Compound & Symmetry & Method & Excess enthalpy over a mechanical mixture of R3 Pt₃Se₄S₂ and R3 Pt₃Te₄S₂ [meV/atom] \\
\hline
Pt₃TeSe₃S₂ & R3 & PBEsol & 5.194 \\